Task: estimate the GGA-PBEsol result for Li₃TaSe₄ (space group I4̄2m, #121).
Answer: K0 26 GPa

Q: What does PET-OMat-S (machine-learned potential) give for Nb2Co3 (space group I4/mmm)?
A: The G_VRH is 54.15 GPa, the aggregate Young's modulus Y (VRH) is 147.6 GPa, the elastic constant C11 is 232.6 GPa, the elastic constant C12 is 201.2 GPa, the elastic constant C13 is 126.9 GPa and the elastic constant C33 is 251.4 GPa.

Q: What does HSE give for BaNiCu₂ (space group R3̄m, #166)?
A: The calculated band gap is 0.00 eV.

Task: estimate the GGA-PBEsol result for CsRb3P2I10 (space group Pmm2) (remark: doubtful).
Answer: electron effective mass 0.50 mₑ